Calculated properties

| formula | space group | theory | result |
|---|---|---|---|
| FeGe2O4 | P4_122, No. 91 | r2SCAN+U | formation energy from the elements -1.44 eV atom⁻¹ |
| CaAlAs (calcium aluminum arsenide) | Pnma, No. 62 | r²SCAN | mean atoms-in-molecules (AIM) basin volume for Ca 14.6 Å³; mean atoms-in-molecules (AIM) basin volume for Al 17.9 Å³; mean atoms-in-molecules (AIM) basin volume for As 38.7 Å³ |
| Rb2HgSeBr6 | I4/mmm, No. 139 | r2SCAN+rVV10 shifted to the HSE06 gap | theoretical onset energy in excess of the band gap E_g 0.09 eV; direct-transition absorption onset at α = 10 × 10⁴ cm⁻¹ 1.92 eV; ideal solar cell efficiency for a 0.5 μm thick absorber with direct absorption only 24.0 % |
| Ca-Zr-Zn compound CaZrZn2 | P4/mmm, No. 123 | r²SCAN | electric field gradient (EFG) V_zz at calcium nuclei -2.42 ×10²¹ V/m²; (V_xx − V_yy)/V_zz at the Ca site 0.00; absolute value of the nuclear quadrupole coupling constant of calcium 2.39 MHz; highest NQR transition frequency for Ca 0.513 MHz; electric field gradient (EFG) V_zz at zirconium nuclei 9.10 ×10²¹ V/m²; (V_xx − V_yy)/V_zz at the Zr site 0.00 |